According to r2SCAN+rVV10, a 2D sheet of Hf2 Pt1 Se10 Sn2 [Cm] (1-layer) has a mean distance to the closest neighbouring atom of 2.614 Å, a distance between the outermost atomic planes of 3.250 Å, a unit cell dimension a of 3.774 Å and a length of lattice vector b of 32.18 Å.
At the r2SCAN+D3(BJ) level, a 2D sheet of ordered PtS$_{0.5}$Se$_{1.5}$ [P2$_{1}$/m] (1-layer) shows a mean distance to the closest neighbouring atom of 2.446 Å, a distance between the outermost atomic planes of 2.722 Å, a unit cell dimension a of 6.311 Å and a length of lattice vector b of 7.284 Å.
At the HSE06 hybrid DFT level, the (10$\bar{1}$0) surface of As2 Li3 Y1 [P$\bar{3}$m1] (film thickness 10.9 Å) shows a mean distance to the closest neighbouring atom of 2.575 Å, a film thickness (nucleus to nucleus) of 10.10 Å and a minimum interatomic distance of 2.451 Å.
At the HSE06 hybrid DFT level, the (100) surface of Br2 Cl4 Rb2 Ti1 [I4/mmm] (film thickness 3.6 Å) shows a mean distance to the closest neighbouring atom of 2.602 Å, a film thickness (nucleus to nucleus) of 3.296 Å and a minimum interatomic distance of 2.341 Å.
At the r2SCAN meta-GGA level, the (10-10) surface of Hf6CuAs2 [P-62m] (6.3 Å film) shows a mean distance to the closest neighbouring atom of 2.709 Å, a film thickness (nucleus to nucleus) of 4.761 Å and a minimum interatomic distance of 2.629 Å.
According to r2SCAN meta-GGA, the (11-20) surface of Ir2PdNi [R-3m] (6.7 Å film) has a mean distance to the closest neighbouring atom of 2.535 Å, a film thickness (nucleus to nucleus) of 5.595 Å and a minimum interatomic distance of 2.461 Å.
At the r2SCAN meta-GGA level, the (001) surface of Ga2 Sr5 [C2/c] (film thickness 12.1 Å) shows a mean distance to the closest neighbouring atom of 3.218 Å, a film thickness (nucleus to nucleus) of 11.04 Å and a minimum interatomic distance of 3.023 Å.
According to HSE06 hybrid DFT, the (100) surface of ordered SrS$_{0.8}$Se$_{0.2}$ [C2/m] (film thickness 12.3 Å) has a mean distance to the closest neighbouring atom of 2.861 Å, a film thickness (nucleus to nucleus) of 10.86 Å and a minimum interatomic distance of 2.731 Å.